compound & space group & functional & result \\
\hline
YFeC & P42/mmc & r²SCAN & formation energy from the elements -0.28 eV/atom \\
C14H15NO3 & P2_1 & r2SCAN+rVV10 & elastic shear modulus 4.4 GPa; elastic modulus 11.7 GPa; ν 0.33; crystallographic density Dx 1.36 g/cm³; inverse volume compressibility 11.2 GPa; elastic anisotropy index Aᵁ 0.87 \\